PBE run on BaPbZr2O6 [#25] finished: conduction-band effective mass = 0.62 m_e
PBEsol run on PdAs2 [#15] finished: conduction-band effective mass = 0.20 m_e
GFN1-xTB (tight binding) run on AlB7N8 [#44], at 4 GPa (remark: doubtful: the gap is so narrow that the bands may be inverted) finished: conduction-band effective mass = 1.18 m_e
PBEsol+D3(BJ) run on Sn4S3Se5 [#8], +1% (100) biaxial strain (remark: doubtful) finished: conduction-band effective mass = 0.28 m_e